Calculated properties

bare Mo(110), surface Mo atom (bonded to 10 Mo, and to C of the adsorbate; level with the adsorbate-free surface's top heavy atom; one of 2 alike) beside intact adsorbed SiPh(OMe)3, coverage 0.65 per nm²
functional: r2SCAN+rVV10
smallest bonded Mo–Mo distance: 2.65 Å
upper end of the Mo–Mo bond-length range: 3.16 Å
d(Mo–C_ads): 2.50 Å